1. Ta2C (space group P-3m1), Ru migration by the vacancy mechanism, on Ta's site, paired with a vacancy of Ta, rich limits set by the pure elements or spontaneous vacancies, ignoring other compounds: r²SCAN (remark: this method missed its lab check; a structure wasn't relaxed in its final electronic state; diffusion in real samples may be far faster) Q with thermal equilibrium vacancies (Ta-rich limit) 8.16 eV, Q with thermal equilibrium vacancies (C-rich limit) 7.06 eV
2. m-hafnia, nearest-neighbor Hᵢ–C_O pair, O site with 4 Hf ligands, mean bond length 2.20 Å, net spin moment 1 μB when the charge is 0 and 0 μB when it is -1, metastable geometry at charge 0: HISS (remark: one charge is never the lowest (negative U); such values missed their lab check) vertical PL energy, conduction band electron captured by the defect at q = 0 2.17 eV, vertical photoionization energy for electron emission from charge state -1 4.44 eV
3. CoSi₂ (cobalt disilicide) (space group Fm-3m), V_Si defect: PBEsol + dilute-defect thermodynamics (remark: the same calculation in r2SCAN missed its lab check on diffusion in compounds) effective formation energy at 300 °C in the stoichiometric crystal 2.51 eV, E_f^eff (300 °C, 0.2 at.% excess Co) 2.21 eV, E_f^eff (300 °C, 0.2 at.% excess Si) 2.68 eV
4. gaseous IrCp(CO)⁻, doublet, anion of: carbonyl(cyclopentadienyl)iridium: ωB97X-D3(BJ) Hirshfeld charge on Ir -0.15 e, Hirshfeld charge of the cyclopentadienyl ligand -0.46 e, charge on the carbonyl ligand from Hirshfeld population analysis -0.39 e, Hirshfeld spin population on the Ir atom 0.71, cyclopentadienyl ligand spin population from Hirshfeld analysis 0.15, carbonyl ligand Hirshfeld spin population 0.15
5. NbAs (niobium arsenide) (space group I4₁md), freestanding 1.18-nm-thick (001)-oriented thin film, asymmetric slab of 8 atomic layers, ordered F adlayer (8.3 atoms/nm²) on the Nb-terminated top surface, 300 K, transport along the higher-conductivity in-plane <100> direction: PBEsol + non-self-consistent spin-orbit coupling on rescaled r2SCAN geometries (remark: not checked against measurements) width-normalized ballistic conductance 7.96 G₀/nm, specific ballistic conductance G_b/A 0.528 ×10¹⁵ S/m², (G_bal/A)/(G_bal/A)_bulk 11.4, bulk-normalized conductivity (CRTA, same τ as bulk) 9.87
6. the aqueous equilibrium [Fe(H2O)6]³⁺ + C6H4N3⁻ ⇌ [Fe(C6H5N3)(OH)(H2O)4]²⁺ + H2O, ligand, in any protonation state: benzotriazole: r2SCAN-D4/SMD//B3LYP-D4 with 12 explicit outer waters (remark: the same calculation in ωB97M-V/SMD missed its lab check; the method's mean absolute error on like measurements is 1.9 log units; a structure keeps a stray imaginary mode) log10 of the association constant at 25 °C 6.1
7. interstitial O atom at the boundary between fcc Rh grains meeting on (1 -4 1)/(-11 -4 5), asymmetric Σ27, 35.4°, site 132 of 146, sorted from most to least stable with an ML potential, 1.09 solute atoms nm⁻²: r²SCAN (remark: not checked against measurements) segregation energy relative to the most stable bulk Rh site (negative = bound) -0.10 eV
8. N on O's site in amorphous In-Zn oxide (In:Zn = 1:5), at an O site originally bonded to Zn at 1.94 Å, Zn at 1.96 Å, Zn at 1.96 Å, Zn at 2.03 Å: r²SCAN (remark: a learned potential made the glass; not checked against measurements, and a related check on crystals missed; a single hole may be bound too weakly; one site in one model) (+1/0) thermodynamic transition level below the conduction band edge 0.84 eV, (0/-1) thermodynamic transition level below the conduction band edge 0.34 eV, (+1/0) thermodynamic transition level above the valence band edge 0.20 eV, (0/-1) thermodynamic transition level above the valence band edge 0.71 eV
9. amorphous InGaZnO4 (cooled at 270 K/ps), O atom (bonded to 1 In and 2 Ga; 3.41 Å from the defect) at an O vacancy holding one H (charge +1; as H on metal; the missing O was bonded to 1 In, 1 Ga and 2 Zn; nearest metals Ga at 1.9 Å, Zn at 2.0 Å, In at 2.1 Å, Zn at 2.6 Å and Ga at 3.5 Å): r²SCAN (remark: such values missed their lab check; a learned potential made the glass) ¹⁷O QCC (C_Q) 5.17 MHz, asymmetry parameter of the nuclear quadrupole interaction 0.51
10. CH₃OH* → CH₂OH* + H* on Mo(110) precovered with 2.7 CH₂CHCH₂/nm², surface cell area 1.12 nm²: rev-vdW-DF2 (remark: this method missed its lab check on clean surfaces' barriers; any barrier to entering the layer is left out) E_a,app (from the gas-phase reactant) 0.17 eV
11. Ir adatom on Ta(110), without surface reaction: GGA-PBEsol (remark: the same calculation in r2SCAN+rVV10 missed its lab check) binding energy relative to the free atom (positive = bound) 8.95 eV
12. gas-phase ion-pair formation e⁻ + GeH2(OMe)2 → GeH2(OMe)⁻ + OCH3⁺ (rearranged) + e⁻: B2GP-PLYP-D3(BJ)//ωB97X-D3(BJ) (remark: not checked against measurements) thermochemical threshold E_th(0 K) 9.36 eV
13. asymmetric 35.4° grain boundary (1 -4 1)/(-11 -4 5) (Σ27) in CsCl-type IrAl: r²SCAN largest Voronoi-vertex distance to the nearest nucleus 2.13 angstrom
14. an isolated pair of neutral Li and Tl atoms, lowest electronic state found, classical scattering by the repulsive part of the potential, by centre-of-mass energy: scalar-relativistic Hartree-Fock (remark: not checked against measurements) momentum transfer cross-section σ_mt at a collision energy of 100 eV 2.43 Å², momentum transfer cross-section σ_mt at a collision energy of 300 eV 1.28 Å², momentum transfer cross-section σ_mt at a collision energy of 1000 eV 0.564 Å², momentum transfer cross-section σ_mt at a collision energy of 3000 eV 0.237 Å²
15. cuprite copper(I) oxide, interstitial tin (Snᵢ) diffusion, path: the lowest for long-range travel, charge +2: GGA-PBEsol (remark: not checked against measurements) diffusion energy barrier 0.33 eV
16. clean RuAl(110), surface Ru atom (bonded to 2 H, 6 Al and 4 Ru, and to B of the adsorbate; 0.3 Å above the adsorbate-free surface's top heavy atom) beside intact adsorbed B2H6, surface coverage 1.00 nm⁻²: r2SCAN+rVV10 (remark: at best metastable, as a reacted form is lower) distance from Ru to its nearest bonded H neighbour 1.88 angstrom, maximum Ru–H bond length 1.89 angstrom, distance from Ru to its nearest bonded Al neighbour 2.62 angstrom, maximum Ru–Al bond length 2.75 angstrom, shortest Ru–Ru bond length 3.01 angstrom, largest bonded Ru–Ru distance 3.12 angstrom
17. polar orthorhombic (Pca21) ZrO₂ with Y on 12.5% of the cation sites and compensating vacancies on 3.12% of the O sites, (111)-oriented film, ε = 0% (biaxial), one Zr₂₈Y₄O₆₂ special quasirandom structure, monodomain, x1 along the long cell axis, x3 along P referenced to fluorite: LDA (remark: not checked against measurements; a more distorted form of the stress-free polar phase is lower) C11 329 GPa, C22 376 GPa, C33 386 GPa, C23 142 GPa, C13 129 GPa, C12 154 GPa
18. HNMe2 adsorbed on hydroxylated anatase TiO2(001), with 4.7 terminal OH per nm², coverage 0.78 per nm², reacted: C2H8N (with H from the surface, unbound): r2SCAN+rVV10 (remark: not checked against measurements; the real surface's reconstruction is left out; other products may be lower) reaction energy for chemisorption from the gas, with reaction at the surface (negative = exothermic) -1.39 eV
19. BAs (boron arsenide) (space group F-43m), ISF lying in the (111) plane, 2% biaxial tensile strain in the plane: PBEsol on r2SCAN geometries electron potential energy discontinuity at the fault, positive if higher on the cation-face side -0.075 eV
20. O at an interstitial site in amorphous In-Ga oxide (In:Ga = 3:1 at. ratio), defect charge -1, three O–In bonds of 2.11, 2.14 and 2.49 Å: r²SCAN (remark: a learned potential made the glass) Bader effective charge of that O -0.85 e
21. SiC (space group P63mc), Si vacancy at the C core of the basal 30° Shockley partial, 4H polytype, Burgers vector 1/3⟨1-100⟩, line along ⟨11-20⟩, glide plane (0001), core structure: glide set, with its core atoms paired along the line, one defect per 12.3 Å of line: r²SCAN (remark: a neighbour fills the vacancy at the core or in the bulk) lowest-energy site to core center distance (q = 0) 0.5 angstrom
22. gas-phase dissociation SiH3(SMe) → SiH3 + SMe: CCSD(T)//ωB97X-D3(BJ) (remark: not checked against measurements) BDE at 0 K 3.56 eV
23. otherwise clean GaN(10-10), strained by +3.0% in its plane, reaction H* + H* → H2(g) (recombinative desorption) at two bonded surface atoms (Ga-H and N-H), 1.40 nm² cell: RPBE//r2SCAN+rVV10 (remark: not checked against measurements) energy of reaction to the separated products 1.53 eV, reaction energy with products still adsorbed 1.57 eV, energy cost of desorbing the gaseous product from the surface -0.04 eV
24. Si (silicon) (space group P6₃/mmc), shear displacement of 1/3[-12-10] across the (10-10) slip plane, short-spacing cut, adjacent atomic layers separated by 1.11 Å: PBEsol on r2SCAN geometries (remark: not checked against measurements) unstable SFE with both in-plane and out-of-plane relaxation 1993 mJ/m²